Calculated properties

At the r2SCAN meta-GGA level, Ti₃VSi₄ (space group Pm, No. 6) shows a mean bond length between the V site and its 7 nearest neighbours of 2.563 Å.